We ran r²SCAN shifted to the HSE06 gap on SrPdNpO$_{6}$ (P$\bar{3}$1c) and found that its index of refraction at 589 nm for light polarized perpendicular to the c-axis is 2.43 and its refractive index along the c axis at 589 nm is 2.13. When Bi$_{4}$SnS$_{7}$ (Cm) is calculated with r²SCAN+rVV10 shifted to the HSE06 gap, the refractive index n for 589 nm light polarised almost normal to the a–b plane is 4.13, the index of refraction for b-polarized light (589 nm) is 4.98 and the n (λ = 589 nm, E at 6° to a) is 4.98. We ran r²SCAN+rVV10 shifted to the HSE06 gap on PbErInCl$_{6}$ (P$\bar{3}$1c) and found that its index of refraction at 589 nm for light polarized perpendicular to the c-axis is 1.98 and its refractive index along the c axis at 589 nm is 1.93. When K3Y3MnS8 (R-3m) is calculated with r²SCAN+rVV10 shifted to the HSE06 gap, the index of refraction at 589 nm for light polarized perpendicular to the c-axis is 2.34 and the refractive index along the c axis at 589 nm is 2.33.